Within r2SCAN with HSE06's shift, non-crystalline (ZrO₂)₀.₅₂₉(La₂O₃)₀.₁₉₁(Nb₂O₅)₀.₁₆₉(Y₂O₃)₀.₁₁ (remark: a learned potential made the glass) is found to have a calculated Tauc gap of 4.52 eV and a n (λ = 633 nm) of 2.148.
non-crystalline (Ta₂O₅)₀.₅₂₄(SiO₂)₀.₄₁₃(Nb₂O₅)₀.₀₆₃ was studied in DFT-r2SCAN (remark: a learned potential made the glass), where its static dielectric constant ε0 equals 13.2.